DFT results

Q: What does PET-OMat-S (machine-learned potential) give for InSn5 (F222, orthorhombic) (+1% biaxial strain in the (001) plane)?
A: The volume is 28.5 Å3/atom.